Simulation summary

Within HSE06 on r2SCAN geometries, the 42 Zn atoms in amorphous In-Ga-Zn-O (In:Ga:Zn = 1:3:6) (no defects, quench #3) (remark: such values missed their lab check; a learned potential made the glass) is found to have an absolute zinc-67 quadrupolar coupling C_Q averaged over all zinc atoms of 25.1 MHz, an average magnitude of C_Q(⁶⁷Zn) for the 36 Zn atoms bonded to 4 O of 22.9 MHz and an average magnitude of C_Q(⁶⁷Zn) for the 4 Zn atoms bonded to 5 O of 28.7 MHz.
The 24 Zn atoms in low-density amorphous InGaZnO4 (5.53 g/cm³) (no defects, quench #3) was studied in HSE06 on r2SCAN geometries (remark: such values missed their lab check; a learned potential made the glass), where its absolute zinc-67 quadrupolar coupling C_Q averaged over all zinc atoms equals 27.7 MHz, its average magnitude of C_Q(⁶⁷Zn) for the 3 Zn atoms bonded to 3 O equals 53.4 MHz, its average magnitude of C_Q(⁶⁷Zn) for the 17 Zn atoms bonded to 4 O equals 24.5 MHz and its average magnitude of C_Q(⁶⁷Zn) for the 4 Zn atoms bonded to 5 O equals 21.8 MHz.